{"formula": "V_O defect in the interface region of a-HfO2 on a-SiO2", "case": "0.3 Å into the amorphous HfO2 from interface 1, total charge 0, reaction: the O vacancy + H2 → 2 H on its cations", "xc": "r2SCAN+rVV10", "remark": "one path at one site in one model; the H2 is bound to the site; the reactants have a lower arrangement; not checked against measurements", "forward barrier [eV]": 0.19, "reaction energy (final less initial state) [eV]": -1.18}
{"formula": "surface reaction CHC* → C2* + H* on the Ni-terminated δ-Ni2Si(100) surface (axes b < a < c)", "xc": "rev-vdW-DF2", "remark": "this method missed its lab check", "activation barrier from the adsorbed reactant [eV]": 0.85}
{"formula": "the reaction SiH2F* → SiH2* + F* on Si-terminated IrSi(011) (axes b < a < c)", "xc": "harmonic transition-state theory on RPBE//rev-vdW-DF2", "remark": "the saddle has no imaginary mode on a rigid slab", "log10 of the forward rate constant in s⁻¹ (200 °C)": 8.0, "log10 of the forward rate constant in s⁻¹ (300 °C)": 8.8, "log10 of the forward rate constant in s⁻¹ (400 °C)": 9.4, "log10 of the backward rate constant in s⁻¹ (300 °C, per site at unit coverages)": 6.3}
{"formula": "unpassivated silicon (100) in the p(2×2) tilted-dimer structure", "case": "F atom (bonded to Si of the surface) of reacted SiMe3F (split into C3H9Si (on Si) and F (on Si)), coverage 0.85 per nm²", "xc": "r2SCAN+rVV10", "remark": "other products may be lower", "bond length F-Si (to the surface) [Å]": 1.62, "height above the adsorbate-free surface's top heavy atom [Å]": 1.2}
{"formula": "amorphous SiO2 of low density", "case": "one NH3 molecule, at one cell's lowest site, centred 2.4 Å from the nearest atom of the undisturbed glass, closest contact N to Si 2.03 Å", "xc": "r2SCAN+rVV10", "remark": "not checked against measurements; the glass is a bond-switching model", "solution energy (from the free gas, negative if bound) [eV]": -0.72, "zero-point correction to the solution energy [eV]": 0.16}
{"formula": "the reaction Ni(tmeda)Cl2* + AlCl3* → Ni(tmeda)Cl* + AlCl4* on Al/Ni-terminated NiAl(110)", "case": "tmeda: tetramethylethylenediamine", "xc": "r2SCAN+rVV10//rev-vdW-DF2", "remark": "the same calculation in rev-vdW-DF2 missed its lab check; the path may rise further; a lower minimum lies just before the saddle; only an estimate, as no saddle converged; further bonds break past the saddle", "activation barrier from the separately adsorbed reactants [eV]": 0.45}
{"formula": "C", "sg": "#227", "case": "in shear on (001) along [110], other stresses relaxed", "xc": "RPBE", "remark": "the same calculation in r2SCAN missed its lab check; in r2SCAN an instability sets in before the peak", "ideal shear strength (first peak of the true stress) [GPa]": 85.6}
{"formula": "amorphous 5:1:6 indium-gallium-zinc oxide", "case": "O atom (of a hydroxyl; neighbours Zn at 1.90 Å (which has 4 O), In at 2.34 Å (4 O); H at 0.971 Å; 0.97 Å from the defect) at interstitial H (charge -1; as a hydroxyl; nearest metals Zn at 2.3 Å, Zn at 2.4 Å, In at 2.7 Å, In at 2.7 Å and In at 3.1 Å)", "xc": "HSE06 ΔSCF on r2SCAN geometries", "remark": "a learned potential made the glass; metals trap two of the electrons, and in HSE06 such forms are almost never as stable as charge +1; includes a lasting rearrangement of the glass; without the cell's charged background, about 0.2 eV higher per unit of positive charge", "core-level O 1s binding-energy shift (relative to its element's mean in the defect-free film) [eV]": 0.59}
{"formula": "H adlayer on the Si-terminated Mo3Si(110) surface", "case": "1.35 nm² cell", "xc": "rev-vdW-DF2", "remark": "at best metastable in rev-vdW-DF2", "work function (20.7 per nm²) [eV]": 4.75, "mean Bader charge per adsorbate (20.7 per nm²) [e]": -0.42}
{"formula": "α-Al2O3", "sg": "#167", "case": "Ni_i diffusion, path: the lowest for long-range travel, charge 0", "xc": "GGA-PBEsol", "remark": "not checked against measurements", "lowest principal value of the saddle's elastic dipole less the ground state's orientation average (positive if it expands the crystal) [eV]": -1.5, "middle principal value of the saddle's elastic dipole less the ground state's orientation average (positive if it expands the crystal) [eV]": 7.6, "highest principal value of the saddle's elastic dipole less the ground state's orientation average (positive if it expands the crystal) [eV]": 16.7}
{"formula": "amorphous 3:1:1 indium-gallium-zinc oxide", "case": "Ga atom (bonded to 4 O; 3.27 Å from the defect) at interstitial H (charge -1; as a hydroxyl; nearest metals In at 2.4 Å, In at 2.5 Å, In at 2.9 Å, Ga at 2.9 Å and Ga at 3.3 Å)", "xc": "r²SCAN", "remark": "such values missed their lab check; a learned potential made the glass; metals trap two of the electrons, and in HSE06 such forms are almost never as stable as charge +1", "quadrupole coupling C_Q of ⁷¹Ga [MHz]": 19.8, "field-gradient asymmetry η": 0.55}
{"formula": "amorphous indium gallium oxide with an atomic In:Ga ratio of 1:2", "case": "Ga atom (bonded to 5 O; 3.08 Å from the defect) at an O vacancy holding one H (charge -1; as H on metal; the missing O was bonded to 2 In and 1 Ga; nearest metals Ga at 1.5 Å, In at 2.0 Å, In at 2.4 Å, Ga at 3.0 Å and Ga at 3.4 Å)", "xc": "HSE06 on r2SCAN geometries", "remark": "such values missed their lab check; a learned potential made the glass; metals trap two of the electrons, and in HSE06 such forms are almost never as stable as charge +1; the sign means little, as η is near 1", "quadrupole coupling C_Q of ⁷¹Ga [MHz]": -15.5}